Calculated properties

crystal & system & functional & remark & Bader charge of the reacting Nb atom at the transition state [e] & Bader charge of the reacting Ti atom at the transition state [e] & Bader charge of the reacting N atom at the transition state [e] \\
\hline
clean Nb(110) & reaction Ti(NMe2)4 → Ti(NMe2)3* + NMe2* (dissociative adsorption), 1.23 nm² slab cell & r2SCAN+rVV10 & its electronic state is in doubt & 0.12 & 1.64 & -1.25 \\